[r2SCAN] ZnPb (Pm-3m), Ag substituting for Zn, 1 in 16: density of states within about 0.4 eV of the Fermi level = 0.421 states/eV per atom
[PBE] rhombohedral SbGaSe2Te (R3m, no. 160), two-dimensional crystal, thickness of 2 layers (remark: doubtful: it includes the strain energy of another functional's geometry): cleavage energy = -0.02 J/m²
[r2SCAN] rhombohedral KLiNb2O6 (R3, no. 146) (remark: doubtful): hole mass (harmonic mean over directions) = 2.253 m_e
[r2SCAN] tetragonal SrCaTi2O6(1 0 0) slab (I-42m, no. 121), slab thickness = 10.9 Å: ionization energy = 6.52 eV
[PBE] Ti4PtAl7 (Pmmm), neutral Ti vacancy (next to 10 Al and 2 Ti), 24-atom cell: mean outward shift of the defect site's first shell of neighbours = -0.011 Å, largest shift of a host atom = 0.138 Å
[SevenNet-l3i5 (machine-learned potential)] orthorhombic SnSi2Ge3 (Pmn2_1, no. 31) (remark: without LO-TO splitting): highest zone-center phonon = 426 cm⁻¹
[r2SCAN] tetragonal Ru2ZnGe (P4/mmm, no. 123): density of states within about 0.4 eV of the Fermi level = 0.815 states/eV per atom
[PBE] TiSi (Cmmm), (100) surface, 7.2 Å film (remark: doubtful: it includes the strain energy of another functional's geometry): surface energy = 1.43 J/m²